Calculated properties

Y<sub>2</sub>Zn(110) (space group Pnma) was studied in r²SCAN, where its surface energy σ equals 1.29 J/m^2.
Within r²SCAN, Ca<sub>3</sub>Cu<sub>2</sub>Al<sub>2</sub>O<sub>5</sub>S<sub>2</sub>(105) (space group I4/mmm) is found to have an ionization potential (IP) of 2.90 eV.
RbGaH<sub>3</sub> (space group P-62m) was studied in r²SCAN, where its volumetric mass density equals 2.66 g/cm3, its signed distance to the hull of all other phases (positive above) equals -3 meV atom⁻¹ and its atomization energy per atom equals 2.40 eV atom⁻¹.
Hf<sub>15</sub>ReC<sub>16</sub> (space group Im-3m) was studied in r²SCAN, where its highest magnetic moment on any atom equals 0.32 μB, its saturation magnetization equals 0.00 T, its magnitude of the spin polarization at the Fermi level equals 0.00 % and its min(E<sub>non</sub>-FM) − E<sub>FM</sub> equals -9 meV per magnetic atom.